DFT results

When C on O's site in α-Al2O3 (R-3c) (charge 0, spin 1, about C2 symmetry, nucleus: O with 4 Al at 1.85 to 2.06 Å, 2.6 Å from the atom with the most spin, mean of 2 alike) is calculated with DFT-HSE06, the ¹⁷O principal hyperfine coupling constant (smallest in magnitude) is -10.3 MHz, the ¹⁷O A-tensor eigenvalue of intermediate magnitude is -10.6 MHz, the ¹⁷O HFC principal value Aii (greatest in magnitude) is -24.7 MHz and the core-polarization contribution to the ¹⁷O isotropic hyperfine coupling constant is 3.55 MHz. We ran transition-state theory on rev-vdW-DF2//r2SCAN+rVV10 on the reaction Ru(dmbd)(CO)3 → RuC9H10O3(NH2)* (in which the surface's Si-N bond parts, with what it took from the surface in brackets; Ru(dmbd)(CO)3 = tricarbonyl(2,3-dimethylbutadiene)ruthenium) at a full inhibitor layer of acetylacetone (enol) (bound by Hacac + NH2* → C5H7O2* + NH3; 3.4 per nm²) on NH2/NH-terminated amorphous Si3N4 (4.3 NH2/nm², 4.3 NH/nm²) (1.16 nm² surface unit cell, gas-phase pressure of 10 Pa) (remark: not checked against measurements; from a constrained structure, not a true saddle; its edge-sharing tetrahedra may be unusually reactive; one patch of a glass that a learned potential made; other bonds change too; the slab has a lower form; with estimated vibrations) and found that its decadic logarithm of the rate coefficient in s⁻¹ for reaction out of the adsorbed state at 250 °C is -28.7.